Computed values

When Bi2RuKO6 [No. 146] (-2.4% biaxial strain in the (0001) plane) is calculated with DFT (PBEsol), the strain normal to the (0001) plane is 3.134 %.
When CuAu-ordered GaInP2 [No. 115] (-1.2% biaxial strain in the (001) plane) is calculated with DFT (PBEsol), the lattice constant a is 3.941 Å, the lattice constant c is 5.755 Å, the density is 4.579 g/cm³, the mean distance to the nearest neighbour is 2.406 Å, the shortest distance from Ga to its first shell of neighbours is 2.370 Å and the longest distance from Ga to its first shell of neighbours is 2.370 Å.
When W4Nb5 [No. 139] (-1% biaxial strain in the (001) plane) is calculated with OFR2, the volume is 17 Å³ per atom.
We ran hybrid DFT (HSE06) on ScInAl2N4 [Cmmm] and found that its longest distance from Al to its first shell of neighbours is 2.179 Å.
We ran MACE-MPA-0 (machine-learned potential) on Pd2CoMo [No. 123] and found that its bulk modulus is 211 GPa.
We ran DFT (PBEsol) on MgSiB4 [No. 191] (remark: without LO-TO splitting) and found that its top optical phonon is 936 cm⁻¹.
When CoCaF5 [No. 12] is calculated with AM05 (remark: doubtful: it includes the strain energy of another functional's geometry), the energy of formation is -2.7 eV per atom.
We ran PET-MAD-S 1.6+D3(BJ) (machine-learned potential) on N [P21] (at 2 GPa) and found that its volume is 17 Å³ per atom.